Computed values

Calculations on Sr3Zn4Si4 [Immm, orthorhombic] with r2SCAN yield an interband ε2 (3 eV) of 15 and an interband ε2 (5 eV) of 7.4.
Calculations on Ag3ClF2 [Pmmn] with r2SCAN yield an electron density of states mass of 0.37 m_e, an effective density of conduction states at 300 K of 5.6e+18 per cm³, a distance to the next conduction band of 1.85 eV, a hole mass of 1.3 m_e, a hole density of states mass of 3.4 m_e and an effective density of valence states at 300 K of 1.6e+20 per cm³.